Simulation summary

[GGA-PBEsol] Sc3GeSi4 (P-6): ρ = 4.00 g/cc, energy above the convex hull of competing phases = 22 meV per atom, D(EF) = 0.42 per eV per atom
[r²SCAN] Mg12Pt9Zn4 (R-3m): ρ = 9.03 g/cc, energy above the convex hull of competing phases = 94 meV per atom, crystal binding energy relative to isolated atoms = 3.75 eV/atom, D(EF) = 0.31 per eV per atom
[r²SCAN] NaSrZnSiC6 (P3m1): ρ = 3.18 g/cc, energy above the convex hull of competing phases = 8 meV per atom, crystal binding energy relative to isolated atoms = 5.63 eV/atom, D(EF) = 0.20 per eV per atom
[r²SCAN+rVV10] MgZnSn2As4 (I-4): ρ = 4.98 g/cc, energy above the convex hull of competing phases = 8 meV per atom, crystal binding energy relative to isolated atoms = 3.15 eV/atom
[r²SCAN+rVV10] chalcopyrite BeGeP2: ρ = 3.43 g/cc, energy above the convex hull of competing phases = -40 meV per atom, crystal binding energy relative to isolated atoms = 4.11 eV/atom
[GGA-PBEsol] Ta2C (P-3m1): ρ = 15.14 g/cc, energy above the convex hull of competing phases = 77 meV per atom, D(EF) = 0.41 per eV per atom; vs expt.: Ta2C (hexagonal): density = 15.1 g/cm³ (298 K)
[r²SCAN+rVV10] PdSeS (P212121): ρ = 5.86 g/cc, energy above the convex hull of competing phases = 14 meV per atom, crystal binding energy relative to isolated atoms = 3.73 eV/atom
[r²SCAN] Lu2Al47B98 (P6/m): ρ = 3.53 g/cc, energy above the convex hull of competing phases = 35 meV per atom, crystal binding energy relative to isolated atoms = 5.40 eV/atom, D(EF) = 0.13 per eV per atom
[r²SCAN+rVV10] Cs6SnO (R3m): ρ = 3.59 g/cc, energy above the convex hull of competing phases = 50 meV per atom, crystal binding energy relative to isolated atoms = 1.90 eV/atom, D(EF) = 0.61 per eV per atom
[r²SCAN] Na2DyReO6 (P21/c): ρ = 6.50 g/cc
[r²SCAN+rVV10] RbAt (Pm-3m): ρ = 5.46 g/cc
[r²SCAN] ZnInGaSnN4 (P-421m): ρ = 6.55 g/cc, crystal binding energy relative to isolated atoms = 3.82 eV/atom